DFT results

InGaZnO4 in a low-density amorphous state at 5.53 g/cm³, Zn atom (neighbours O at 1.94, 1.94 and 2.09 Å; H at 1.62 Å; nearest metal Zn at 2.85 Å; 1.62 Å from the defect) at interstitial H (charge -1; as H on metal; nearest metals Zn at 1.6 Å, Zn at 1.7 Å, In at 3.2 Å, In at 3.4 Å and Zn at 3.4 Å) by r²SCAN (remark: such values missed their lab check; a learned potential made the glass; usually not the lowest form at this charge) -> nuclear quadrupole coupling constant C_Q of ⁶⁷Zn 38.1 MHz, quadrupolar asymmetry parameter η_Q 0.29